Simulation summary

- NbCuK2S4 (space group Fddd, orthorhombic): SG4 theoretical smallest direct gap 2.220 eV